1. C (space group Fd-3m), Al on C's site next to Sn on C's site, charge +1, atom: Al with 9 C at 1.80 to 2.11 Å and 1 Sn at 2.30 Å, part of the defect: r²SCAN ΔSCF (remark: such values missed their lab check, which had only other elements; one k-point can split like atoms by about 0.3 eV) Al 2p core-level binding energy shift relative to substitutional Al on the C site in charge state -1 5.41 eV, initial-state contribution to the Al 2p core-level shift relative to substitutional Al on the C site in charge state -1 5.43 eV, final-state component of the Al 2p CLS (vs. Al_C with q = -1) -0.02 eV
2. pseudomorphic Al0.25Ga0.75N on GaN(0001), Al atom (bonded to 3 N at 1.86 Å; 2.1 Å from the defect's centre; 4.0 Å into the Al0.25Ga0.75N from the interface at the Ga face (0001) of GaN) at an N vacancy (charge +1; 6.1 Å into the Al0.25Ga0.75N from the interface at the Ga face (0001) of GaN) in a stack: r²SCAN ΔSCF on HSE06 geometries (remark: atoms' shifts narrowly missed their lab check; one small model of the interface; the alloy is an ordered stand-in; the frozen core made Al's shifts 12% off in test molecules) Al 2p BE shift vs. the same atom without the defect 0.79 eV